wurtzite AlN in P63mc, #186, pair made of Li on the Al site and Zn on the Al site, charge 0, spin 3/2, about Cs symmetry, nucleus: Zn with 4 N at 1.98 to 2.04 Å, part of the defect, 3.78 Å from the atom with the most spin
functional: HSE
remark: the isotropic part lacks core polarization
⁶⁷Zn HFC tensor eigenvalue of least magnitude: -6.50 MHz
middle ⁶⁷Zn A-tensor principal value (ordered by magnitude): -12.9 MHz
principal component of A(⁶⁷Zn) with the largest absolute value: -13.6 MHz

beta-Ga2O3 in C2/m, Zn on Ga's site next to Zr on Ga's site, charge +1, spin 1/2, on the Ga site with 4 O at a mean 1.84 Å and the Ga site with 6 O at a mean 2.00 Å, about C1 symmetry, nucleus: Zn with 4 O at 1.90 to 1.98 Å, part of the defect, 1.98 Å from the atom with the most spin
functional: HSE
remark: the isotropic part lacks core polarization
⁶⁷Zn HFC tensor eigenvalue of least magnitude: -9.58 MHz
middle ⁶⁷Zn A-tensor principal value (ordered by magnitude): -9.88 MHz
principal component of A(⁶⁷Zn) with the largest absolute value: -13.2 MHz